First-principles data

triclinic Y$_3$RhGe$_3$ (P-1), neutral Ge antisite on the Rh site (GeRh), simulation box of 28 atoms / DFT-r2SCAN / mean outward shift of the defect site's first shell of neighbours: 0.015 Å / largest shift of a host atom: 0.352 Å
monoclinic YPd$_4$Ga$_8$ (C2/m), neutral vacancy on the Pd sublattice (VPd), simulation box of 26 atoms / DFT-r2SCAN / mean outward shift of the defect site's first shell of neighbours: -0.095 Å / largest shift of a host atom: 0.192 Å
triclinic MgAu$_8$Ga$_2$ (P-1), neutral Mg antisite on the Ga site (MgGa), simulation box of 33 atoms / DFT-r2SCAN / mean outward shift of the defect site's first shell of neighbours: 0.025 Å / largest shift of a host atom: 0.178 Å
tetragonal MnRh$_5$ (P4/mmm), neutral vacancy on the Rh sublattice (VRh) (site 2 of 3), simulation box of 48 atoms / DFT-r2SCAN / mean outward shift of the defect site's first shell of neighbours: -0.033 Å / largest shift of a host atom: 0.056 Å
tetragonal Ag$_4$Cu (I4/mmm), neutral Cu antisite on the Ag site (CuAg) (next to 8 Ag and 4 Cu), simulation box of 25 atoms / DFT-r2SCAN / mean outward shift of the defect site's first shell of neighbours: -0.059 Å / largest shift of a host atom: 0.108 Å
trigonal Ta$_2$NbC$_3$ (P-3m1), neutral vacancy on the Nb sublattice (VNb), simulation box of 48 atoms / DFT-r2SCAN / mean outward shift of the defect site's first shell of neighbours: 0.040 Å / largest shift of a host atom: 0.088 Å
tetragonal Cu$_2$ZnAlSe$_4$ (I-42m), neutral Zn antisite on the Se site (ZnSe), simulation box of 32 atoms / DFT-r2SCAN / mean outward shift of the defect site's first shell of neighbours: 0.306 Å / largest shift of a host atom: 0.534 Å
rhombohedral Ga$_2$SeS (R3m), neutral vacancy on the S sublattice (VS), simulation box of 28 atoms / r²SCAN+D3(BJ) / mean outward shift of the defect site's first shell of neighbours: -0.215 Å / largest shift of a host atom: 0.245 Å
hexagonal Ni$_6$Zn$_2$Ge (P-62m), neutral vacancy on the Ni sublattice (VNi) (13-fold site), simulation box of 27 atoms / DFT-r2SCAN / mean outward shift of the defect site's first shell of neighbours: -0.005 Å / largest shift of a host atom: 0.075 Å
tetragonal BaPtZn$_3$ (I4mm), neutral vacancy on the Pt sublattice (VPt), simulation box of 25 atoms / DFT-r2SCAN / mean outward shift of the defect site's first shell of neighbours: 0.451 Å / largest shift of a host atom: 0.488 Å
hexagonal CaLaPt$_2$Ni$_6$B$_2$ (P6/mmm), neutral Ni antisite on the B site (NiB), simulation box of 36 atoms / DFT-r2SCAN / mean outward shift of the defect site's first shell of neighbours: 0.211 Å / largest shift of a host atom: 0.223 Å
monoclinic LaRhSi$_2$ (P2$_1$/m), neutral vacancy on the La sublattice (VLa), simulation box of 32 atoms / DFT-r2SCAN / mean outward shift of the defect site's first shell of neighbours: -0.026 Å / largest shift of a host atom: 0.187 Å
Hg2WO4 (C2/c), neutral Hg vacancy, 28-atom cell / DFT-PBEsol (remark: doubtful: the result may have an error that comes from the set-up or the analysis) / mean outward shift of the defect site's first shell of neighbours: -0.005 Å
orthorhombic trivanadium heptoxide (Pmmn), neutral vacancy on the O sublattice (v$_{\mathrm{O}}$) (site 1 of 3), simulation box of 40 atoms / r²SCAN+D3(BJ) / mean outward shift of the defect site's first shell of neighbours: 0.885 Å / largest shift of a host atom: 0.885 Å
rhombohedral MgZn$_3$S$_2$Se$_2$ (R3m), neutral Se antisite on the S site (SeS) (next to 1 Mg and 3 Zn), simulation box of 32 atoms / DFT-r2SCAN / mean outward shift of the defect site's first shell of neighbours: 0.081 Å / largest shift of a host atom: 0.124 Å
orthorhombic GeSi$_5$ (C222), neutral vacancy on the Si sublattice (VSi) (site 2 of 7), simulation box of 48 atoms / DFT-r2SCAN / mean outward shift of the defect site's first shell of neighbours: -0.154 Å / largest shift of a host atom: 0.293 Å
rhombohedral Ga$_7$N$_3$As$_4$ (R3), neutral vacancy on the Ga sublattice (VGa) (site 1 of 3), simulation box of 42 atoms / DFT-r2SCAN / mean outward shift of the defect site's first shell of neighbours: -0.388 Å / largest shift of a host atom: 0.429 Å
monoclinic Pt$_4$S$_3$Se$_4$Te (Cm), neutral Se antisite on the S site (SeS) (site 1 of 3), simulation box of 24 atoms / r²SCAN+rVV10 / mean outward shift of the defect site's first shell of neighbours: 0.036 Å / largest shift of a host atom: 0.091 Å
monoclinic La$_4$GeP$_2$Se (P2/m), neutral vacancy on the La sublattice (VLa) (next to 2 Ge, 3 P and 1 Se), simulation box of 32 atoms / DFT-r2SCAN / mean outward shift of the defect site's first shell of neighbours: 0.088 Å / largest shift of a host atom: 0.168 Å
tetragonal Ti$_2$Ir$_2$In (P4/mbm), neutral vacancy on the Ti sublattice (VTi), simulation box of 30 atoms / DFT-r2SCAN / mean outward shift of the defect site's first shell of neighbours: -0.029 Å / largest shift of a host atom: 0.082 Å
rhombohedral CdZn$_3$Sn$_2$O$_8$ (R-3m), neutral vacancy on the O sublattice (VO) (next to 1 Cd, 1 Sn and 2 Zn), simulation box of 28 atoms / DFT-r2SCAN / mean outward shift of the defect site's first shell of neighbours: 0.005 Å / largest shift of a host atom: 0.208 Å
monoclinic CaPd$_6$In$_6$ (C2/m), neutral vacancy on the Pd sublattice (VPd) (site 2 of 2), simulation box of 26 atoms / DFT-r2SCAN / mean outward shift of the defect site's first shell of neighbours: -0.049 Å / largest shift of a host atom: 0.102 Å
GaAlAs2 (P3m1), neutral Al vacancy (site 2 of 3), 48-atom cell / DFT-r2SCAN / mean outward shift of the defect site's first shell of neighbours: -0.042 Å / largest shift of a host atom: 0.064 Å
SiGeO4 (Cmmm), neutral O vacancy (next to 2 Ge and 1 Si), 24-atom cell / DFT-r2SCAN / mean outward shift of the defect site's first shell of neighbours: -0.074 Å / largest shift of a host atom: 0.168 Å
TaRuP (Pnma), neutral Ru-on-Ta antisite, 24-atom cell / DFT-r2SCAN / mean outward shift of the defect site's first shell of neighbours: -0.016 Å / largest shift of a host atom: 0.092 Å
tetragonal ScIrAu$_2$ (P4/mmm), neutral Ir antisite on the Au site (IrAu), simulation box of 32 atoms / DFT-r2SCAN / mean outward shift of the defect site's first shell of neighbours: -0.036 Å / largest shift of a host atom: 0.083 Å
monoclinic YNi$_{11}$Si (C2/m), neutral Si antisite on the Ni site (SiNi) (next to 8 Ni and 2 Si), simulation box of 26 atoms / DFT-PBEsol / mean outward shift of the defect site's first shell of neighbours: -0.016 Å / largest shift of a host atom: 0.103 Å
rhombohedral Na$_3$LaCl$_6$ (R-3), neutral vacancy on the Na sublattice (VNa) (site 1 of 2), simulation box of 30 atoms / DFT-r2SCAN / mean outward shift of the defect site's first shell of neighbours: 0.080 Å / largest shift of a host atom: 0.081 Å
monoclinic Mg$_2$Y$_3$Au$_3$Zn (Cm), neutral vacancy on the Au sublattice (VAu) (next to 2 Mg, 6 Y and 1 Zn), simulation box of 27 atoms / DFT-r2SCAN / mean outward shift of the defect site's first shell of neighbours: 0.024 Å / largest shift of a host atom: 0.100 Å
O3-sodium titanium disulfide, neutral vacancy on the Ti sublattice (VTi), simulation box of 28 atoms / DFT-r2SCAN / mean outward shift of the defect site's first shell of neighbours: 0.087 Å / largest shift of a host atom: 0.133 Å
cubic MnZnCr$_4$S$_8$ (F-43m), neutral Zn antisite on the Cr site (ZnCr), simulation box of 28 atoms / DFT-r2SCAN / mean outward shift of the defect site's first shell of neighbours: 0.069 Å / largest shift of a host atom: 0.086 Å
hexagonal SrRh$_6$GeAs$_3$ (P-6m2), neutral vacancy on the As sublattice (VAs), simulation box of 33 atoms / DFT-r2SCAN / mean outward shift of the defect site's first shell of neighbours: 0.059 Å / largest shift of a host atom: 0.170 Å